Computed values

r2SCAN, against HSE06's band edges predicts that a H interstitial (H<sub>i</sub>) in Sc<sub>2</sub>W<sub>3</sub>O<sub>12</sub> (Pbcn) has a position of the defect's donor level below E<sub>CBM</sub> of 1.38 eV, an acceptor level position above E<sub>v</sub> of 4.36 eV, a deepest defect level measured from the nearest band edge of 1.38 eV and a formation energy of H_i⁺ at the VBM relative to H<sub>2</sub> gas of -2.33 eV. r2SCAN gives Fe3Co4Ga (P4/mmm) a shear elastic modulus of 114 GPa and an E-modulus of 290 GPa. r2SCAN+rVV10 predicts that a (1 1 0) slab of As<sub>2</sub>S<sub>3</sub> (Ia-3) has a surface energy σ of 0.32 J/m². r2SCAN gives Ti<sub>6</sub>GeSi (P-4) a formation energy of -0.51 eV atom⁻¹.